Simulation summary

r2SCAN+U shifted to the HSE06 gap run on MgV4O10·4H2O (P-1) finished: refractive index n at 39° from [100] (λ = 589 nm) = 1.82, refractive index n at 51° from [100] (λ = 589 nm) = 1.89, refractive index (589 nm, 27° from c) = 1.97
DFT-r2SCAN run on As3N3Ti2V4 (C2/c) finished: avg. Bader charge (Ti) = 1.63 e, avg. Bader charge (V) = 1.32 e, avg. Bader charge (As) = -1.06 e, avg. Bader charge (N) = -1.78 e
DFT-r2SCAN run on GaGe3Rh4 (R3) finished: unscreened free-carrier plasma energy ħω_p = 2.94 eV, energy of the lowest plasmon mode = 19.18 eV, αs (opaque sample) = 52 %, luminous transmittance T_lum for a 10 nm thin film = 18 %, width of the energy range where the principal components of Re ε differ in sign = 0.00 eV, average interband ε₂ between 800 and 2500 nm = 19
r2SCAN+rVV10 run on Ag2CeRb2S4 (C2/m) finished: hole effective mass along b = 0.56 m₀, hole mass along the a-axis = 7.8 m₀
r2SCAN+rVV10 run on AgSrTe3Y (P21/m) finished: nearest-neighbour bond length d(Ag–Te) = 2.83 angstrom, nearest-neighbour bond length d(Y–Te) = 3.05 angstrom, nearest-neighbour bond length d(Sr–Te) = 3.33 angstrom
DFT-r2SCAN run on As4Hf2Ni3PdZr (Pm) finished: intraband plasma frequency = 1.01 eV, square root of the mean-square Fermi velocity = 2.54 ×10⁵ m/s, ρ0λ product = 129 ×10⁻¹⁶ Ω m², smallest intraband plasma frequency = 0.78 eV, maximum plasma energy ħω_p = 1.23 eV, product of resistivity and electron mean free path along the most favourable axis = 86.6 ×10⁻¹⁶ Ω m²
r2SCAN+U run on CoMnO4 (P-1) finished: electric field gradient Vzz at Co = -11.8 ×10²¹ V/m², EFG asymmetry (Co) = 0.20, absolute value of the nuclear quadrupole coupling constant of cobalt = 120 MHz, highest Co NQR frequency = 25.5 MHz, electric field gradient Vzz at Mn = 1.49 ×10²¹ V/m², EFG asymmetry (Mn) = 0.08
DFT-r2SCAN run on YMnCoGe2 (I-4m2) finished: electric field gradient Vzz at Co = -2.93 ×10²¹ V/m², EFG asymmetry (Co) = 0.00, absolute value of the nuclear quadrupole coupling constant of cobalt = 29.7 MHz, highest Co NQR frequency = 6.37 MHz, electric field gradient Vzz at Ge = 7.59 ×10²¹ V/m², EFG asymmetry (Ge) = 0.72
DFT-r2SCAN run on Ag6F14Zn3 (P3) finished: elastic constant C11 = 87.2 GPa, elastic constant C12 = 54.4 GPa, elastic constant C13 = 55.4 GPa, elastic constant C33 = 72.2 GPa, elastic constant C44 = 15.7 GPa, elastic constant C14 = 1.4 GPa
DFT-r2SCAN run on CrNb2V3 (R-3m) finished: volume-normalised absorption cross-section of a small spherical particle in water over 400–700 nm = 9.5 μm²/μm³, volume-normalised absorption cross-section of a small spherical particle in water over 700–1350 nm = 2.7 μm²/μm³
DFT-r2SCAN run on BaGaSn3 (I4mm) finished: barium 5d density of states at the Fermi energy per eV per barium atom = 0.29, gallium 4s density of states at the Fermi energy per eV per gallium atom = 0.083, gallium 4p density of states at the Fermi energy per eV per gallium atom = 0.17, tin 5s density of states at the Fermi energy per eV per tin atom = 0.061, tin 5p density of states at the Fermi energy per eV per tin atom = 0.34
DFT-r2SCAN run on NiZnGe (F-43m) finished: intraband plasma frequency = 8.16 eV, square root of the mean-square Fermi velocity = 9.46 ×10⁵ m/s, ρ0λ product = 7.04 ×10⁻¹⁶ Ω m²
DFT-r2SCAN run on CaGeO12S3 (R3c) finished: Pugh's ductility index (B/G) = 2.20, P-wave velocity VP = 6.26 km/s, transverse sound velocity = 3.33 km/s, Debye-averaged speed of sound = 3.72 km/s, Debye temperature θD = 467 K, κ_min = 1.3 W m⁻¹ K⁻¹
DFT-r2SCAN run on BaPd2Ga2Al (Cmcm) finished: absolute value of the nuclear quadrupole coupling constant of palladium = 80.3 MHz, highest Pd NQR frequency = 24.0 MHz, electric field gradient Vzz at Ga = -8.03 ×10²¹ V/m², EFG asymmetry (Ga) = 0.22, absolute value of the nuclear quadrupole coupling constant of gallium = 33.2 MHz, highest Ga NQR frequency = 16.7 MHz
r2SCAN+rVV10 run on B2O6Pb2Sr (P-3) finished: O 2p orbital occupancy per atom = 5.0, O 2p-band center vs. VBM (occupied states) = -2.54 eV
r2SCAN+rVV10 run on NbVSe5 (P21/m) finished: average volume of niobium atoms by Bader partitioning = 12.9 Å³, average volume of vanadium atoms by Bader partitioning = 10.2 Å³, average volume of selenium atoms by Bader partitioning = 25.8 Å³
DFT-r2SCAN run on CaCuGe2O6 (P21/c) finished: Pugh's ductility index (B/G) = 2.26, P-wave velocity VP = 6.00 km/s, transverse sound velocity = 3.17 km/s, Debye-averaged speed of sound = 3.54 km/s, Debye temperature θD = 464 K, κ_min = 1.3 W m⁻¹ K⁻¹
DFT-r2SCAN run on ThCr2Si2-type BaPd2As2 (I4/mmm) finished: electric field gradient Vzz at Ba = -1.67 ×10²¹ V/m², EFG asymmetry (Ba) = 0.00, absolute value of the nuclear quadrupole coupling constant of barium = 9.56 MHz, highest Ba NQR frequency = 4.78 MHz, electric field gradient Vzz at As = 15.9 ×10²¹ V/m², EFG asymmetry (As) = 0.00
r2SCAN+rVV10 run on C10H14O5 (P-1) finished: E_f = -0.35 eV/atom
DFT-r2SCAN run on CoInPtZr (F-43m) finished: bulk modulus B0 = 161 GPa
DFT-r2SCAN run on Cu2MgY2 (C2/c) finished: NN Cu–Cu separation = 2.38 angstrom, nearest-neighbour bond length d(Mg–Cu) = 2.75 angstrom, nearest-neighbour bond length d(Y–Cu) = 2.93 angstrom
DFT-r2SCAN run on Sr2MnPt7P3 (I-4m2) finished: nearest-neighbour bond length d(Pt–P) = 2.35 angstrom, nearest-neighbour bond length d(Mn–Pt) = 2.80 angstrom, NN Pt–Pt separation = 2.80 angstrom, nearest-neighbour bond length d(Sr–P) = 3.08 angstrom
DFT-r2SCAN run on Cu4MgNd (F-43m) finished: neodymium 5d density of states at the Fermi energy per eV per neodymium atom = 0.82, copper 3d density of states at the Fermi energy per eV per copper atom = 0.11
DFT-r2SCAN run on GaMgNbRu (F-43m) finished: average electron effective mass = 0.40 m₀